First-principles data

The reaction HexSH → SH* + C6H13* (HexSH = hexanethiol) on bare Cu(111) (0.88 nm² cell) was studied in r²SCAN+rVV10 (remark: crowded by its periodic images), where its QTAIM charge of the reacting Cu atom at the transition state equals 0.11 e, its QTAIM charge of the reacting C atom at the transition state equals -0.05 e and its QTAIM charge of the reacting S atom at the transition state equals -0.32 e.